DFT results

| compound | space group | case | theory | remark | result |
|---|---|---|---|---|---|
| CsGeSbI6 | No. 149 | under 4 GPa | MGGAC | - | theoretical band gap 2.54 eV |
| ZnHgGe2O6 | R3 | - | DFT (PBEsol) | - | bulk modulus 190 GPa |
| CdZn3SeTeS2 | No. 25 | - | DFT (r2SCAN) | - | lowest optical phonon at the zone centre (negative if imaginary) 47.96 cm⁻¹ |
| In2GaAsSb2 | P-4m2 | at 8 GPa | AM05 | doubtful: the gap is so narrow that the bands may be crossed or inverted | theoretical smallest direct gap 0.097 eV |
| Hf2LiIn | P4/mmm | - | DFT-LDA | - | theoretical band gap 0.00 eV |
| Mn2Co3Al | No. 65 | - | DFT (PBEsol) | - | density of states within about 0.2 eV of the Fermi level 0.440 states/eV per atom; spin polarisation near the Fermi level 89.56 %; shear modulus (Hill average) 118.7 GPa; Young's modulus (Hill average) 302.0 GPa; largest spin moment on one atom 2.624 μB; Poisson's ratio (Hill average) 0.272 |
| Y6BiO12 | No. 148 | -2.4% [0001] uniaxial strain, lateral dimensions fixed | DFT (r2SCAN) | - | density of states within about 0.4 eV of the Fermi level 0.552 states/eV per atom; energy relative to the unstrained cell 6.783 meV/atom; uniaxial stress, positive in tension -6.668 GPa |
| Ba2ZnO2Br2 | C2/m | on the lattice of Sr2ZnO2Br2 | r2SCAN+D3(BJ)-ATM | without LO-TO splitting | highest zone-center phonon 733 cm-1 |